Computed values

GGA-PBEsol gives YInGe2O7 (C2) (remark: doubtful: the cell and its end members may not have kept one structure) an E_mix (ref. In2Ge2O7 and Y2Ge2O7, both C2/m) of -2.278 meV per atom.